Computed values

With HSE06, we obtain for Sc2MnRu2Sn (space group P-3m1) a bulk modulus K of 135 GPa. With PET-OMat-S (machine-learned potential), we obtain for PdPt2As2 (space group R-3m) a bulk modulus K of 136 GPa. Calculations on Zr2Ta2SiGe (space group Imma) with HSE06 yield a bulk modulus K of 166 GPa. Calculations on Sc2AsS (space group R-3m) with PBEsol yield a bulk modulus K of 99 GPa. With MACE-MPA-0 (machine-learned potential), we obtain for AlIn2GaPSb3 (space group Pm) a bulk modulus K of 46 GPa. With PBEsol, we obtain for La2C2P4ClF (space group Pm) a bulk modulus K of 36 GPa. Calculations on half-Heusler TiRhSb (space group F-43m) with PBEsol yield a bulk modulus K of 157 GPa. With rVV10, we obtain for Hf2ZrS3Te3 (space group P3m1) a bulk modulus K of 32 GPa. With PBEsol, we obtain for Ga2SiS (space group I-42d) a bulk modulus K of 69 GPa. With PET-OMAD-S (machine-learned potential), we obtain for YPt2Al3 (space group P6/mmm) a bulk modulus K of 127 GPa. Calculations on ZrTiAu8 (space group P4/m) with PET-OMAD-S (machine-learned potential) yield a bulk modulus K of 163 GPa. Calculations on ScRhCu2 (space group P4/mmm) with PET-MAD-S 1.6 (machine-learned potential) yield a bulk modulus K of 143 GPa. Calculations on Pb2MnO2Cl2 (space group I4/mmm) with rVV10 yield a bulk modulus K of 54 GPa. With r²SCAN, we obtain for GaAl2As3 (space group C2221) a bulk modulus K of 75 GPa. With MACE-MPA-0 (machine-learned potential), we obtain for Hf3NbN4 (space group Pmmm) a bulk modulus K of 273 GPa. With PBEsol, we obtain for Ag3Tl2BiO6 (space group C2/m) a bulk modulus K of 100 GPa. With PET-OMAD-S (machine-learned potential), we obtain for molybdenum triboride (space group R-3m) a bulk modulus K of 258 GPa. With PBEsol, we obtain for Zn2Ge2PAs3 (space group C2) a bulk modulus K of 72 GPa. With PBEsol, we obtain for Ag2ZnSiSTe3 (space group Cm) a bulk modulus K of 53 GPa. With BEEF-vdW, we obtain for MgZn2SSe2 (space group I-4m2) a bulk modulus K of 54 GPa. Calculations on KNa3Te2 (space group P-4m2) with PET-OMat-S (machine-learned potential) yield a bulk modulus K of 18 GPa. Calculations on Na2PbHgCl6 (space group R3) with PBEsol yield a bulk modulus K of 27 GPa. With PET-OMAD-S (machine-learned potential), we obtain for Al3BP2As2 (space group Pmm2) a bulk modulus K of 87 GPa. With PET-MAD-S 1.6 (machine-learned potential), we obtain for NbAu (space group Cmme) a bulk modulus K of 138 GPa. Calculations on Au7Zn (space group Fm-3m) with PBEsol yield a bulk modulus K of 166 GPa. Calculations on SrLiAs (space group P63/mmc) with PET-OMat-S (machine-learned potential) yield a bulk modulus K of 39 GPa. Calculations on SrRuRhP2 (space group I-4m2) with SevenNet-l3i5 (machine-learned potential) yield a bulk modulus K of 84 GPa. With PBEsol, we obtain for beryllium oxide (space group P63/m) a bulk modulus K of 173 GPa. Experimentally, BeO (P63mc) has a bulk modulus of 240 GPa. With PET-MAD-S 1.6 (machine-learned potential), we obtain for PtAgCu2 (space group I4/mmm) a bulk modulus K of 153 GPa. With PBEsol, we obtain for CaAlAg4 (space group F-43m) a bulk modulus K of 85 GPa. With PBEsol, we obtain for Nb4Cr (space group I4/m) a bulk modulus K of 192 GPa. Calculations on Al3GaSe8 (space group P1) with rVV10 yield a bulk modulus K of 23 GPa.